Task: estimate the DFT-HSE06 result for La on Mo's site in 2H-MoS2 [P63/mmc] (with the pure elements as reservoirs) (remark: a hybrid suits this metal reservoir poorly; not checked against measurements).
Answer: charge-state -3 formation energy (E_F at the VB maximum) 4.96 eV

Q: What does r2SCAN with HSE06 band edges give for Au on the Si site in disilicon dinitride oxide [Cmc21] (in the growth that favours it most, with chemical potentials relative to the elements of 0 eV for Au and -1.69 eV for Si) (remark: not converged with the cell's size; not checked against measurements)?
A: The charge-state +2 formation energy (E_F at the VB maximum) is 8.46 eV, the charge-state +1 formation energy (E_F at the VB maximum) is 8.46 eV, the charge-state 0 formation energy (E_F at the VB maximum) is 9.17 eV, the charge-state -1 formation energy (E_F at the VB maximum) is 11.21 eV, the charge-state -2 formation energy (E_F at the VB maximum) is 14.58 eV and the formation energy ΔE_f with the Fermi level at the center of the bandgap is 7.90 eV.

Task: estimate the r2SCAN with HSE06 band edges result for Pd on the Si site in β-silicon nitride (in the growth that favours it most, with chemical potentials relative to the elements of -0.28 eV for Pd and -1.6 eV for Si) (remark: not checked against measurements).
Answer: charge-state +2 formation energy (E_F at the VB maximum) 6.86 eV, charge-state +1 formation energy (E_F at the VB maximum) 6.94 eV, charge-state 0 formation energy (E_F at the VB maximum) 7.70 eV, charge-state -1 formation energy (E_F at the VB maximum) 9.47 eV, charge-state -2 formation energy (E_F at the VB maximum) 12.46 eV and formation energy ΔE_f with the Fermi level at the center of the bandgap 6.59 eV

Task: estimate the DFT-HSE06 result for As in an interstitial position in ordered In0.125Al0.875N [Cm] (an ordered alloy, with the pure elements as reservoirs) (remark: a lower state may be missing; not converged with the cell's size; not checked against measurements).
Answer: charge-state -1 formation energy (E_F at the VB maximum) 10.33 eV

Task: estimate the r2SCAN with HSE06 band edges + a polaron self-interaction correction result for La on the Ga site in α-gallium(III) oxide [R-3c] (in the growth that favours it most, with chemical potentials relative to the elements of -4.66 eV for La and -0.17 eV for Ga) (remark: not checked against measurements).
Answer: charge-state +1 formation energy (E_F at the VB maximum) 1.87 eV

Task: estimate the r2SCAN+rVV10 with HSE06 band edges result for Be on the W site in 2H-tungsten diselenide (in the growth that favours it most, with chemical potentials relative to the elements of -1.88 eV for Be and -1.83 eV for W) (remark: not checked against measurements).
Answer: charge-state 0 formation energy (E_F at the VB maximum) 3.89 eV

Task: estimate the r2SCAN with HSE06 band edges result for Y on the Zn site in indium gallium zinc oxide [R3m] (in the growth that favours it most, with chemical potentials relative to the elements of -5.2 eV for Y and -0.21 eV for Zn) (remark: not checked against measurements).
Answer: charge-state +1 formation energy (E_F at the VB maximum) -2.02 eV and formation energy ΔE_f with the Fermi level at the center of the bandgap -0.50 eV

Task: estimate the r2SCAN with HSE06 band edges result for W on the Al site in ordered Ga0.125Al0.875N [Cm] (an ordered alloy, on the 4b site with 4 N neighbours at a mean 1.89 Å, in the growth that favours it most, with chemical potentials relative to the elements of 0 eV for W and -2.23 eV for Al) (remark: not checked against measurements).
Answer: charge-state +2 formation energy (E_F at the VB maximum) -1.94 eV, charge-state +1 formation energy (E_F at the VB maximum) 0.36 eV, charge-state 0 formation energy (E_F at the VB maximum) 4.36 eV, charge-state -1 formation energy (E_F at the VB maximum) 9.27 eV, charge-state -2 formation energy (E_F at the VB maximum) 14.28 eV and formation energy ΔE_f with the Fermi level at the center of the bandgap 2.97 eV

Task: estimate the r2SCAN with HSE06 band edges + a hydrogenic model with r2SCAN's band mass result for Mg in an interstitial position in tantalum(V) nitride [Cmcm] (with chemical potentials relative to the elements of -1.96 eV for Mg) (remark: a lower state may be missing; not checked against measurements).
Answer: charge-state +1 formation energy (E_F at the VB maximum) -0.51 eV and charge-state 0 formation energy (E_F at the VB maximum) 1.75 eV

Task: estimate the r2SCAN+rVV10 with HSE06 band edges result for Cr on the B site in h-boron nitride [P63/mmc] (in the growth that favours it most, with chemical potentials relative to the elements of -0.85 eV for Cr and -1.77 eV for B) (remark: not converged with the cell's size; not checked against measurements).
Answer: charge-state +1 formation energy (E_F at the VB maximum) 1.63 eV, charge-state 0 formation energy (E_F at the VB maximum) 3.84 eV, charge-state -1 formation energy (E_F at the VB maximum) 8.25 eV, charge-state -2 formation energy (E_F at the VB maximum) 13.76 eV and formation energy ΔE_f with the Fermi level at the center of the bandgap 3.84 eV

Q: What does r2SCAN with HSE06 band edges give for Cr in an interstitial position in silicon (in the growth that favours it most, with chemical potentials relative to the elements of -0.79 eV for Cr) (remark: a lower state may be missing; the defect may not keep this charge in a larger cell)?
A: The charge-state +2 formation energy (E_F at the VB maximum) is 2.16 eV.

Task: estimate the r2SCAN with HSE06 band edges result for Er on the Ge site in ordered Ge0.25Si0.75 [P-4m2] (an ordered alloy, with chemical potentials relative to the elements of 0 eV for Er and 0 eV for Ge) (remark: not converged with the cell's size; the guest's 4f shell is frozen; not checked against measurements).
Answer: charge-state 0 formation energy (E_F at the VB maximum) 2.64 eV, charge-state -1 formation energy (E_F at the VB maximum) 2.83 eV, charge-state -2 formation energy (E_F at the VB maximum) 4.31 eV and formation energy ΔE_f with the Fermi level at the center of the bandgap 2.37 eV

Task: estimate the r2SCAN+rVV10 with HSE06 band edges result for Pd in an interstitial position in alpha-germanium monotelluride [R3m] (in the growth that favours it most, with chemical potentials relative to the elements of -0.95 eV for Pd) (remark: a lower state may be missing; not checked against measurements).
Answer: charge-state +2 formation energy (E_F at the VB maximum) 1.77 eV, charge-state 0 formation energy (E_F at the VB maximum) 1.31 eV and formation energy ΔE_f with the Fermi level at the center of the bandgap 1.31 eV

Q: What does r2SCAN with HSE06 band edges give for a substitutional Be atom in carbon [Fd-3m] (in the growth that favours it most, with chemical potentials relative to the elements of -0.48 eV for Be and 0.12 eV for C) (remark: not checked against measurements)?
A: The charge-state +1 formation energy (E_F at the VB maximum) is 5.35 eV, the charge-state 0 formation energy (E_F at the VB maximum) is 6.00 eV and the charge-state -1 formation energy (E_F at the VB maximum) is 7.20 eV.

Q: What does r2SCAN with HSE06 band edges give for Co on the Sc site in ordered Sc0.125Al0.875N [Cm] (an ordered alloy, in the growth that favours it most, with chemical potentials relative to the elements of 0 eV for Co and -3.33 eV for Sc) (remark: the host itself is unstable; the chemical potentials are unsure; not checked against measurements)?
A: The charge-state +2 formation energy (E_F at the VB maximum) is -1.25 eV, the charge-state +1 formation energy (E_F at the VB maximum) is -0.34 eV, the charge-state 0 formation energy (E_F at the VB maximum) is 1.07 eV, the charge-state -1 formation energy (E_F at the VB maximum) is 3.76 eV, the charge-state -2 formation energy (E_F at the VB maximum) is 9.22 eV and the formation energy ΔE_f with the Fermi level at the center of the bandgap is 1.07 eV.

Task: estimate the r2SCAN with HSE06 band edges + a polaron self-interaction correction result for interstitial Ti in B-Nb2O5 [C2/c] (in the growth that favours it most, with chemical potentials relative to the elements of -3.62 eV for Ti) (remark: a lower state may be missing; not checked against measurements).
Answer: charge-state +3 formation energy (E_F at the VB maximum) -9.37 eV